Within r2SCAN+rVV10, a free-standing ZrO2 slab (parent phase: tetragonal P42/nmc, orientation: (101), cation layers: 6) (indexed on a 3.6 × 3.6 × 5.2 Å cell, with 2 H2O taken up on each face, doped with 1 Al for Zr and 1 interstitial H per 45 Å² cell, dopants in the second cation layer) (remark: not checked against measurements) is found to have a mean CN_eff(Al) of 4.7, an average length of the bonds formed by aluminum of 1.865 Å, a ⟨q_Bader⟩ of Al of 2.51 e, a minimum Al–H distance of 2.26 Å and a change in bond vectors far from the dopant atoms (mean) of 0.02 Å.